Calculated properties

Within revM06, NiC2N2SeS (Cm, monoclinic) (up-up-down spin configuration) (remark: doubtful) is found to have an energy measured from the state obtained with initially parallel spins of 9.681 meV per Ni atom. C6H5NO3 (P21/m, monoclinic) (pressure: 1 GPa) was studied in r²SCAN0, where its calculated energy gap equals 4.7 eV. Na3CrH6 (C2/m) (-1.5% biaxial strain in the (001) plane) was studied in DFT (PBEsol), where its electron effective mass equals 0.86 m_0. Within PBE0@PBE, AlB5N6 (P3m1, trigonal) ((10-10) in-plane biaxial strain of -3.6%) is found to have a calculated minimum direct band gap of 7.078 eV. Within PBEsol+DMFT, Nb2BiS6 (C2/m, monoclinic) is found to have a maximum long-time d-shell magnetic moment in the paramagnetic phase of 0.000 Bohr magnetons, a largest instantaneous d-shell magnetic moment of 1.659 Bohr magnetons and a mass enhancement m*/m of 1.068. MoTiSiC3 (P3m1) was studied in r2SCAN meta-GGA (remark: doubtful: the cell is unstable against strain in DFT), where its elastic tensor component C44 equals 7.75 GPa and its ν_H equals 0.410. La4Ir3Si (Pmm2, orthorhombic) (pressure: 3 GPa) was studied in r2SCAN meta-GGA, where its cell length a equals 4.176 Å, its cell parameter along the b axis equals 4.241 Å, its unit-cell parameter c equals 10.77 Å, its theoretical density equals 10.10 g/cm^3, its mean nearest-neighbour distance equals 2.801 Å and its Si-site bond length averaged over the 2 nearest neighbours equals 2.486 Å. Within MACE-MPA-0 (machine-learned potential), Al2FeCu2 (I4/mmm, tetragonal) is found to have a mean atomic volume of 12 Å³/atom.